Calculated properties

α-cristobalite SiO2(101) surface with 4.9 single silanol groups per nm², gain peak (mostly the antisymmetric deformation of CH3 bonded to Hf) in the infrared difference spectrum (after less before, reacting groups only, field normal to the surface, 20 cm-1 line width) of the step O-H* + Hf(MeCp)2Me(OMe) → O-Hf(MeCp)Me(OMe)* + MeCpH, simulation cell of 1.6 nm² by r2SCAN+rVV10 (remark: such values missed their lab check in r2SCAN+rVV10; the product may have lower forms) → wave number (harmonic) 1418 cm⁻¹